Simulation summary

## neodymium substituted on the hafnium site at the 180° domain wall on (010) in ferroelectric Pca2_1 Hf0.5Zr0.5O2, X_2^- mode changes sign across the DW, polar layers unshifted (locally Pbca), [001] layered cation ordering, q = -1, site (0, 0, 0) in the nonpolar reference cell, 1 defect/53 Å² of DW, DW motion by O shifts across the cation plane
PBEsol on r2SCAN+rVV10 geometries results
remark: not checked against measurements
domain-wall propagation barrier in the absence of the defect, at equal wall area: 0.729 eV

## missing O atom at the (010) 180° domain wall of ferroelectric orthorhombic HfO2 (space group Pca2₁), tetragonal order parameter of equal sign on both sides, polar layers in registry, charge q = +2, defect at (0.25, 0.25, 0.25) referred to the nonpolar parent cell, O site (CN 4), 53 Å² of wall per defect, wall moves by O shifting within its tetrahedral cation cage
PBEsol on r2SCAN+rVV10 geometries results
remark: not checked against measurements
domain-wall propagation barrier in the absence of the defect, at equal wall area: 0.234 eV

## C-for-N substitution at the (10-10) 180° domain wall of wurtzite-structure AlN, IDB* (zigzag) domain wall, total defect charge q = -1, one per 185 Å² of wall area, no bowing or kinks during wall motion
r2SCAN+rVV10 results
remark: not checked against measurements
domain-wall propagation barrier in the absence of the defect, at equal wall area: 6.034 eV

## boron substituted on the hafnium site at the 180° domain wall on (010) in ferroelectric Pca2_1 Hf0.5Zr0.5O2, X_2^- mode changes sign across the DW, polar layers unshifted (locally Pbca), [001] layered cation ordering, q = -1, site (0, 0, 0) in the nonpolar reference cell, 1 defect/53 Å² of DW, DW motion by O shifts across the cation plane
r2SCAN+rVV10 results
remark: not checked against measurements
domain-wall propagation barrier in the absence of the defect, at equal wall area: 0.743 eV

## (Y_Zr, V_O) defect pair at the 180° domain wall parallel to (010) in the polar orthorhombic Pca2₁ phase of ZrO2, tetragonal order retained and polar layers in registry across the DW, defect charge +1, sites (0, 0, 0) and (-0.25, -0.25, 0.25) of the nonpolar reference cell, O site coordination 3, 1 pair/54 Å² of DW, DW propagation by intra-tetrahedral O displacement
PBEsol on r2SCAN+rVV10 geometries results
remark: not checked against measurements
domain-wall propagation barrier in the absence of the defect, at equal wall area: 0.098 eV

## Si in place of Ga at the 180° domain wall on (21-30) in wurtzite GaN, an IDB* with a kink every 2½ cells, whose step moves those kinks, charge +1, one defect per 87 Å² of wall
r2SCAN on r2SCAN+rVV10 geometries results
remark: not checked against measurements
domain-wall propagation barrier in the absence of the defect, at equal wall area: 1.135 eV

## tungsten substituted on the hafnium site at the 180° domain wall on (010) in ferroelectric Pca2_1 HfO2, defect of charge +2 at (0, 0, 0) in paraelectric parent coordinates, one per 53 Å² of wall, tetragonal pattern unreversed, polar layers unshifted, oxygen staying within its cation tetrahedron as the wall advances
LDA on r2SCAN+rVV10 geometries results
remark: not checked against measurements
domain-wall propagation barrier in the absence of the defect, at equal wall area: 0.191 eV

## Mg-for-Ga substitution at the (10-10) 180° domain wall of wurtzite-structure GaN, IDB* (zigzag) domain wall, total defect charge q = -1, one per 99 Å² of wall area, no bowing or kinks during wall motion
PBEsol on r2SCAN+rVV10 geometries results
remark: not checked against measurements
domain-wall propagation barrier in the absence of the defect, at equal wall area: 3.305 eV

## Sr in place of Zr at the 180° domain wall on (010) in polar orthorhombic (Pca21) ZrO2, with the tetragonal pattern reversed and the polar layers in register, which is locally Pbca, charge -2, defect at (0, 0, 0) of the non-polar parent's cell, one defect per 54 Å² of wall, wall moving with oxygen crossing the cation plane
r2SCAN on r2SCAN+rVV10 geometries results
remark: not checked against measurements
domain-wall propagation barrier in the absence of the defect, at equal wall area: 0.688 eV

## (La_Hf, V_O) defect pair at the 180° domain wall parallel to (100) in the polar orthorhombic Pca2₁ phase of Hf0.5Zr0.5O2, wall migration path with O inside its original cation tetrahedron, cation layers stacked alternately along c, same tetragonal pattern and aligned polar layers across the wall, defect (q = +1) on nonpolar parent sites (0, 0, 0) and (0.25, -0.25, -0.25), O site of coordination number 3, one defect for every 51 Å² of wall
r2SCAN on r2SCAN+rVV10 geometries results
remark: not checked against measurements; depends on the cell's width
domain-wall propagation barrier in the absence of the defect, at equal wall area: 0.292 eV

## nitrogen substituted on the oxygen site at the 180° domain wall on (010) in ferroelectric Pca2_1 HfO2, with the tetragonal pattern kept and the polar layers in register, at -1% biaxial strain across the polar axis, charge -1, defect at (0.25, 0.25, 0.25) of the non-polar parent's cell, 4-fold O site, one defect per 53 Å² of wall, wall moving with oxygen staying in its cation tetrahedron
HSE06 on r2SCAN+rVV10 geometries results
remark: not checked against measurements
domain-wall propagation barrier in the absence of the defect, at equal wall area: 0.193 eV

## fluorine substituted on the oxygen site at the 180° domain wall on (010) in ferroelectric Pca2_1 Hf0.5Zr0.5O2, Pbca-like wall with tetragonal mode reversed and polar layers in registry, layered cation order along c, q = +1, defect at (0.25, 0.75, 0.25) in the nonpolar parent cell, 3-fold coordinated O site, one defect per 53 Å² of wall, wall motion with O passing through the cation plane
LDA on r2SCAN+rVV10 geometries results
remark: not checked against measurements
domain-wall propagation barrier in the absence of the defect, at equal wall area: 0.766 eV

## a vacancy of Ga paired with O in place of N at the 180° domain wall on (21-30) in wurtzite GaN, an IDB* with a kink every 2½ cells, whose step moves those kinks, charge -2, defect at (0.333, 0.667, 0) and (-0.333, 0.333, 0) of the non-polar parent's cell, one defect per 87 Å² of wall
LDA on r2SCAN+rVV10 geometries results
remark: not checked against measurements
domain-wall propagation barrier in the absence of the defect, at equal wall area: 1.146 eV

## Y in place of Hf at the 180° domain wall on (010) in polar orthorhombic (Pca21) HfO2, with the tetragonal pattern reversed and the polar layers in register, which is locally Pbca, charge -1, defect at (0, 0, 0) of the non-polar parent's cell, one defect per 53 Å² of wall, wall moving with oxygen staying in its cation tetrahedron
LDA on r2SCAN+rVV10 geometries results
remark: not checked against measurements
domain-wall propagation barrier in the absence of the defect, at equal wall area: 1.975 eV

## substitutional Sc on the Al site with a paired N vacancy at the 180° domain boundary on the (11-20) plane in wurtzite AlN, armchair inversion domain wall kept flat as it moves, net defect charge +1, positions (0.333, 0.667, 0) and (-0.333, 0.333, 0) in the non-polar parent unit cell, 107 Å² of wall per defect pair
LDA on r2SCAN+rVV10 geometries results
remark: not checked against measurements
domain-wall propagation barrier in the absence of the defect, at equal wall area: 1.946 eV

## a vacancy of N at the 180° domain wall on (21-30) in wurtzite AlN, an IDB* with a kink every 2½ cells, whose step moves those kinks, charge +1, one defect per 123 Å² of wall
r2SCAN+rVV10 results
remark: not checked against measurements
domain-wall propagation barrier in the absence of the defect, at equal wall area: 1.518 eV

## interstitial O at the 180° domain wall on (010) in polar orthorhombic (Pca21) Hf0.5Zr0.5O2, X_2^- mode changes sign across the DW, polar layers unshifted (locally Pbca), [001] layered cation ordering, q = -2, site (0, 0, 0.5) in the nonpolar reference cell, 1 defect/53 Å² of DW, DW motion by O shifts across the cation plane
r2SCAN+rVV10 results
remark: not checked against measurements
domain-wall propagation barrier in the absence of the defect, at equal wall area: 0.743 eV

## gadolinium substituted on the hafnium site at the 180° domain wall on (010) in ferroelectric Pca2_1 Hf0.5Zr0.5O2, X_2^- mode changes sign across the DW, polar layers unshifted (locally Pbca), [001] layered cation ordering, q = -1, site (0, 0, 0) in the nonpolar reference cell, 1 defect/53 Å² of DW, DW motion by O shifts across the cation plane
HSE06 on r2SCAN+rVV10 geometries results
remark: not checked against measurements
domain-wall propagation barrier in the absence of the defect, at equal wall area: 0.849 eV

## vacancy of Li at the 180° domain wall on (11-20) in R3c LiTaO3, for the Y wall, with a charge--1 defect at (0.25, 0.25, 0.25) in rhombohedral coordinates of the non-polar parent and a wall defect density of 1 per 81 Å²
LDA on r2SCAN+rVV10 geometries results
remark: not checked against measurements
domain-wall propagation barrier in the absence of the defect, at equal wall area: 0.126 eV

## missing O atom at the (100) 180° domain wall of ferroelectric orthorhombic ZrO2 (space group Pca2₁), with the tetragonal pattern reversed and the polar layers in register, charge +2, defect at (0.25, 0.25, 0.25) of the non-polar parent's cell, 4-fold O site, one defect per 51 Å² of wall, wall moving with oxygen crossing the cation plane
LDA on r2SCAN+rVV10 geometries results
remark: not checked against measurements
domain-wall propagation barrier in the absence of the defect, at equal wall area: 0.103 eV

## vacancy of O at the head-to-tail 90° domain wall on (101) in tetragonal PbTiO3, charge: +2, defect position (nonpolar parent cell): (0.5, 0.5, 0), domain-wall area per defect: 89 Å²
r2SCAN on r2SCAN+rVV10 geometries results
remark: not checked against measurements; a lower bound
domain-wall propagation barrier in the absence of the defect, at equal wall area: 0.047 eV

## proton bound to O at the 180° domain wall on (11-20) in R3c LiNbO3, for the Y wall, with a charge-+1 defect at (0.625, 0.875, 0.25) in rhombohedral coordinates of the non-polar parent and a wall defect density of 1 per 82 Å²
LDA on r2SCAN+rVV10 geometries results
remark: not checked against measurements
domain-wall propagation barrier in the absence of the defect, at equal wall area: 0.141 eV

## head-to-tail 90° (011) domain wall in Pca2_1 Hf0.5Zr0.5O2 containing the Y_Hf–V_O defect complex, a twin that exchanges b and c, by the operation (a,c,b), cations ordered in planes that alternate along a, charge +1, defect at (0, 0, 0) and (0.25, -0.25, -0.25) of the non-polar parent's cell, 3-fold O site, one defect per 75 Å² of wall, wall moving with oxygen staying in its cation tetrahedron
r2SCAN on r2SCAN+rVV10 geometries results
remark: not checked against measurements
domain-wall propagation barrier in the absence of the defect, at equal wall area: 0.054 eV

## Ta-for-Al substitution at the (21-30) 180° domain wall of wurtzite-structure AlN, IDB* structure, kink-kink separation 2.5 cells, kink-mediated wall motion using the existing kinks, defect charge state q = +2, areal density 1/(82 Å²) on the wall
r2SCAN+rVV10 results
remark: not checked against measurements
domain-wall propagation barrier in the absence of the defect, at equal wall area: 1.025 eV

## Mg in place of Al at the 180° domain wall on (10-10) in wurtzite AlN, the zigzag inversion boundary IDB*, at -2% biaxial strain across the polar axis, charge -1, one defect per 92 Å² of wall, wall moving held flat
LDA on r2SCAN+rVV10 geometries results
remark: not checked against measurements
domain-wall propagation barrier in the absence of the defect, at equal wall area: 3.702 eV

## a vacancy of O at the 180° domain wall on (11-20) in R3c LiNbO3, the Y wall, charge +2, defect at (0.625, 0.875, 0.25) of the non-polar parent's rhombohedral cell, one defect per 82 Å² of wall
r2SCAN on r2SCAN+rVV10 geometries results
remark: not checked against measurements
domain-wall propagation barrier in the absence of the defect, at equal wall area: 0.214 eV

## Si-for-Zn substitution at the (21-30) 180° domain wall of wurtzite-structure ZnO, IDB* structure, kink-kink separation 2.5 cells, kink-mediated wall motion using the existing kinks, defect charge state q = +2, areal density 1/(89 Å²) on the wall
r2SCAN+rVV10 results
remark: not checked against measurements
domain-wall propagation barrier in the absence of the defect, at equal wall area: 0.491 eV

## K in place of Pb at the head-to-tail 90° domain wall on (101) in tetragonal PbTiO3, charge -1, defect at (0, 0, 0) of the non-polar parent's cell, one defect per 89 Å² of wall
PBEsol on r2SCAN+rVV10 geometries results
remark: not checked against measurements; a lower bound
domain-wall propagation barrier in the absence of the defect, at equal wall area: 0.047 eV

## Gd in place of Zr at the 180° domain wall on (010) in polar orthorhombic (Pca21) ZrO2, with the tetragonal pattern kept and the polar layers in register, charge -1, defect at (0, 0, 0) of the non-polar parent's cell, one defect per 54 Å² of wall, wall moving with oxygen staying in its cation tetrahedron
r2SCAN on r2SCAN+rVV10 geometries results
remark: not checked against measurements
domain-wall propagation barrier in the absence of the defect, at equal wall area: 0.056 eV

## F in place of O at the 180° domain wall on (11-20) in R3c LiNbO3, the Y wall, charge +1, defect at (0.25, 0.625, 0.875) of the non-polar parent's rhombohedral cell, one defect per 82 Å² of wall
r2SCAN on r2SCAN+rVV10 geometries results
remark: not checked against measurements
domain-wall propagation barrier in the absence of the defect, at equal wall area: 0.214 eV

## Ca-for-Al substitution at the (10-10) 180° domain wall of wurtzite-structure AlN, IDB* (zigzag) domain wall, total defect charge q = -1, one per 93 Å² of wall area, no bowing or kinks during wall motion
LDA on r2SCAN+rVV10 geometries results
remark: not checked against measurements
domain-wall propagation barrier in the absence of the defect, at equal wall area: 2.976 eV

## (Al_Zr, V_O) defect pair at the 180° domain wall parallel to (010) in the polar orthorhombic Pca2₁ phase of ZrO2, sign change of the tetragonal order parameter at a locally Pbca wall, polar sheets in register, charge +1 defect at (x, y, z) = (0, 0, 0) and (0.25, -0.25, 0.25) of the nonpolar parent cell, 3-fold O site, one such defect every 54 Å² of wall, O crosses the metal plane during wall migration
HSE06 on r2SCAN+rVV10 geometries results
remark: not checked against measurements
domain-wall propagation barrier in the absence of the defect, at equal wall area: 0.768 eV